First-principles data

β-silicon nitride, Hf–C complex (Hf_{Si}–C_{Si}), charge -1, spin 1/2, about Cs symmetry, nucleus: Hf with 5 N at 2.01 to 2.30 Å, part of the defect, 2.97 Å from the atom with the most spin by r2SCAN on HSE06 geometries => spin-up minus spin-down electron count in the atom's Voronoi cell 0.035 electrons
germanium-I, Y at a substitutional site (Y_{Ge}), at the measured lattice, charge 0, spin 1/2, about C3v symmetry, nucleus: Y with 10 Ge at 2.69 to 3.58 Å, part of the defect, 3.58 Å from the atom with the most spin by DD-PBE0 on HSE06 geometries (remark: this charge is never the stable one; probably depends on the cell's size; sensitive to the k-mesh) => spin-up minus spin-down electron count in the atom's Voronoi cell 0.014 electrons
diamond cubic silicon, Ga–Au complex (Ga_{Si}–Au_{Si}), charge +1, spin 1/2, about Cs symmetry, nucleus: Si with 3 Si at 2.34 to 2.37 Å and 1 Ga at 2.39 Å, 6.12 Å from the atom with the most spin by hybrid DFT (HSE06) => spin-up minus spin-down electron count in the atom's Voronoi cell 0.032 electrons, Ns↑ − Ns↓ in the atom's PAW sphere 0.002 electrons, p-orbital spin population in the atom's PAW sphere 0.014 electrons
HZO (Pc), Sr–F complex (Sr_{Hf}–F_{O}), polar orthorhombic phase, Hf and Zr in alternate (001) planes, charge 0, spin 1/2, on the O site with 2 Hf and 1 Zr at a mean 2.11 Å, about C1 symmetry, nucleus: F with 1 Zr at 2.15 Å, 1 Hf at 2.17 Å, 1 Sr at 2.25 Å and 1 O at 2.35 Å, part of the defect, 5.23 Å from the atom with the most spin by PBEsol on HSE06 geometries (remark: this charge is never the stable one; the defect's images may have set the spin's place) => spin-up minus spin-down electron count in the atom's Voronoi cell 0.001 electrons
monoclinic zirconium oxide, Co substituting for Zr (Co_{Zr}), charge +2, spin 5/2, about C1 symmetry, nucleus: Co with 6 O at 1.73 to 2.18 Å, part of the defect and with the most spin by PBEsol on HSE06 geometries (remark: a lower, rearranged state exists; the ground state is unsure; another electronic state than HSE06's) => spin-up minus spin-down electron count in the atom's Voronoi cell 2.250 electrons
zincblende silicon carbide, Rh substituting for Si (Rh_{Si}), 3C polytype, charge -1, spin 1, about Cs symmetry, nucleus: Rh with 4 C at 2.02 Å, part of the defect and with the most spin by PBEsol on HSE06 geometries (remark: the ground state is unsure) => spin-up minus spin-down electron count in the atom's Voronoi cell 0.269 electrons
β-gallia, Ti–Be complex (Ti_{Ga}–Be_{Ga}), charge +1, spin 1/2, on the Ga site with 4 O at a mean 1.84 Å and the Ga site with 6 O at a mean 2.00 Å, about Cs symmetry, nucleus: Ti with 6 O at 1.87 to 2.10 Å, part of the defect, 3.51 Å from the atom with the most spin by r2SCAN on HSE06 geometries => spin-up minus spin-down electron count in the atom's Voronoi cell -0.002 electrons
MgO (Fm-3m), Hg on Mg's site, charge +2, spin 1, about Oh symmetry, nucleus: Hg with 6 O at 2.15 to 2.16 Å, part of the defect and with the most spin by r2SCAN on HSE06 geometries => spin-up minus spin-down electron count in the atom's Voronoi cell 0.394 electrons
monoclinic hafnium dioxide (P2_1/c), Lu–F complex (Lu_{Hf}–F_{O}), charge +1, spin 1/2, on the O site with 3 Hf at a mean 2.08 Å, about C1 symmetry, nucleus: Hf with 7 O at 2.04 to 2.26 Å, 3.51 Å from the atom with the most spin by PBEsol on HSE06 geometries => spin-up minus spin-down electron count in the atom's Voronoi cell -0.004 electrons
alpha-quartz SiO2 (P3221), Hf on Si's site next to interstitial O, charge +2, spin 1, about C1 symmetry, nucleus: Si with 4 O at 1.56 to 1.90 Å, 2.73 Å from the atom with the most spin by hybrid DFT (HSE06) => spin-up minus spin-down electron count in the atom's Voronoi cell 0.023 electrons, Ns↑ − Ns↓ in the atom's PAW sphere 0.003 electrons, p-orbital spin population in the atom's PAW sphere 0.009 electrons, d-orbital spin population in the atom's PAW sphere 0.007 electrons
zincblende SiGe (F-43m), interstitial Zn atom (Zn_{i}), an ordered alloy, charge +1, spin 1/2, about Td symmetry, nucleus: Ge with 4 Si at 2.40 to 2.47 Å and 1 Zn at 2.83 Å, 2.83 Å from the atom with the most spin, mean of 6 alike by r2SCAN on HSE06 geometries => spin-up minus spin-down electron count in the atom's Voronoi cell 0.012 electrons
wurtzite gallium(III) nitride, Fe–Cd complex (Fe_{Ga}–Cd_{Ga}), charge 0, spin 2, about C1 symmetry, nucleus: Cd with 4 N at 2.16 to 2.24 Å, part of the defect, 3.2 Å from the atom with the most spin by hybrid DFT (HSE06) => spin-up minus spin-down electron count in the atom's Voronoi cell -0.011 electrons, Ns↑ − Ns↓ in the atom's PAW sphere 0.008 electrons, p-orbital spin population in the atom's PAW sphere -0.006 electrons, d-orbital spin population in the atom's PAW sphere -0.015 electrons, f-projected spin magnetization within the atom's PAW sphere -0.001 electrons
carbon (Fd-3m), Cr at a substitutional site (Cr_{C}), charge -1, spin 1/2, about D2d symmetry, nucleus: C with 4 C at 1.53 to 1.55 Å, 3.91 Å from the atom with the most spin, mean of 4 alike by r2SCAN on HSE06 geometries => spin-up minus spin-down electron count in the atom's Voronoi cell 0.002 electrons
zircon-type hafnium orthosilicate, Co substituting for Hf (Co_{Hf}), charge 0, spin 5/2, about Cs symmetry, nucleus: Co with 6 O at 1.98 to 2.12 Å, part of the defect and with the most spin by PBEsol on HSE06 geometries => spin-up minus spin-down electron count in the atom's Voronoi cell 3.072 electrons
zincblende gallium(III) arsenide (F-43m), Si–Ga complex (Si_{As}–Ga_{As}), charge 0, spin 1/2, about C1 symmetry, nucleus: Ga with 3 Ga at 2.39 to 2.52 Å, part of the defect and with the most spin by hybrid DFT (HSE06) (remark: sensitive to the k-mesh) => spin-up minus spin-down electron count in the atom's Voronoi cell 0.232 electrons, Ns↑ − Ns↓ in the atom's PAW sphere -0.002 electrons, p-orbital spin population in the atom's PAW sphere 0.199 electrons, d-orbital spin population in the atom's PAW sphere 0.010 electrons
α-aluminium oxide, H–Zr complex (H_{i}–Zr_{Al}), charge -1, spin 1/2, about C1 symmetry, nucleus: Zr with 1 H at 1.77 Å and 6 O at 2.07 to 2.22 Å, part of the defect and with the most spin by PBEsol on HSE06 geometries => spin-up minus spin-down electron count in the atom's Voronoi cell 0.610 electrons